{"formula": "Ag9In2Bi", "sg": "P4/mmm, tetragonal", "xc": "r2SCAN meta-GGA", "electrons per atom (filled shells, Ag 4d)": 9.8, "band centre from the Fermi level (filled shells, Ag 4d) [eV]": -5.02, "electrons per atom (filled shells, In 5s)": 1.4, "band centre from the Fermi level (filled shells, In 5s) [eV]": -5.94, "electrons per atom (filled shells, In 5p)": 2.5, "band centre from the Fermi level (filled shells, In 5p) [eV]": -3.36}